Computed values

* am-InGaZnO₄, In atom (with a share of the trapped electrons; neighbours O at 2.10, 2.14, 2.17 and 2.38 Å; nearest metal In at 2.80 Å; 2.7 Å from the defect) at interstitial H (charge -1; as a hydroxyl; nearest metals Zn at 2.2 Å, Ga at 2.4 Å, Ga at 2.6 Å, In at 2.7 Å and Ga at 3.1 Å): r2SCAN meta-GGA (remark: a learned potential made the glass; the structure isn't a minimum in HSE06; metals trap two of the electrons, and in HSE06 such forms are almost never as stable as charge +1; includes a lasting rearrangement of the glass) ns(defect) − ns(no defect) within the same atom's sphere 0.09